At the rSCAN level, Ta2AsP in Imm2 shows a density of states within about 0.2 eV of the Fermi energy of 0.123 states/eV per atom. At the DFT-LDA level, TiNbO4 in I-4m2 (+1.6% uniaxial strain along [110]) shows a calculated bandgap of 0.00 eV. At the DFT (PBE) level, 4H-SiC (at 3 GPa) shows a low-frequency dielectric constant of 10.5. Experimentally, SiC (4H, P63mc) at ambient pressure has a static permittivity of 10.2. According to PET-MAD-S 1.6 (machine-learned potential), monoclinic NaOH in P21/m (-2% biaxial strain in the (001) plane) has an E(ε) − E(0) of 3.027 meV atom⁻¹ and a half-trace of the in-plane stress tensor (compression negative) of -2.505 GPa. At the PBE+U level, Li2Mn2Ge2O7 in Ama2 shows a cell parameter a of 14.40 Å, a unit-cell edge length b of 9.753 Å and a cell parameter along the c axis of 5.418 Å. At the optB88-vdW level, ordered Cd0.5Zn0.5Sc2O4 in F-43m, cubic shows a formation energy of -3.25 eV per atom. At the DFT (PBEsol) level, Ta2NbN3 in P3, trigonal (-2.4% uniaxial strain along [11-20]) (remark: doubtful: the average over energy may be far from the value at the Fermi level itself, and can even change the other way) shows a density of states within about 0.4 eV of the Fermi energy of 0.124 states/eV per atom. According to DFT (PBEsol), ordered GaP0.5As0.5 in Pmn21, orthorhombic (+0.8% uniaxial strain along [010]) has an E(ε) − E(0) of 0.478 meV atom⁻¹ and a uniaxial stress (tension positive) of 0.980 GPa.